DFT-r2SCAN run on LaNaSe2 (space group R-3m) finished: density = 4.64 g/cm3, E_hull (compound itself excluded from the hull) = -61 meV per atom, atomisation energy per atom = 4.54 eV per atom
r2SCAN+D4 run on TeO2Cl2 (space group Cmce) finished: density = 3.91 g/cm3, E_hull (compound itself excluded from the hull) = 73 meV per atom
DFT-r2SCAN run on CdBaGeS4 (space group I-4) finished: density = 3.98 g/cm3, E_hull (compound itself excluded from the hull) = 31 meV per atom, atomisation energy per atom = 3.86 eV per atom [expt.: CdBaGeS4 (orthorhombic, Fdd2): density = 4.08 g/cm³ (calculated from X-ray cell)]
r2SCAN+rVV10 run on Y4SiCl6 (space group Pbam) finished: density = 3.01 g/cm3, E_hull (compound itself excluded from the hull) = -6 meV per atom, atomisation energy per atom = 4.92 eV per atom, D(E_F) = 0.28 per eV per atom
DFT-r2SCAN run on Ni2TiLi (space group Fm-3m) finished: density = 5.96 g/cm3, E_hull (compound itself excluded from the hull) = 160 meV per atom, atomisation energy per atom = 4.06 eV per atom, D(E_F) = 0.75 per eV per atom
DFT-r2SCAN run on Pd4Th3 (space group R-3) finished: density = 11.70 g/cm3, E_hull (compound itself excluded from the hull) = 10 meV per atom, atomisation energy per atom = 5.71 eV per atom, D(E_F) = 0.69 per eV per atom
DFT-r2SCAN run on Li2MnSn (space group Fm-3m) finished: density = 4.55 g/cm3, atomisation energy per atom = 2.61 eV per atom, D(E_F) = 0.22 per eV per atom
DFT-r2SCAN run on Na5Ir2HF12 (space group P-1), NM calculation finished: density = 4.70 g/cm3, atomisation energy per atom = 3.90 eV per atom